Computed values

DFT (PBEsol) predicts that monoclinic Cs$_3$LaY$_2$S$_6$ (space group Cm) (on the lattice of Cs3LaSc2S6) (remark: without LO-TO splitting) has a maximum zone-center phonon frequency (no LO-TO splitting) of 281 1/cm.
MS-PBEl gives cubic ordered Hf$_{0.5}$Ti$_{0.5}$Ir$_3$ (space group Fm$\bar{3}$m) an enthalpy of formation of -0.77 eV per atom.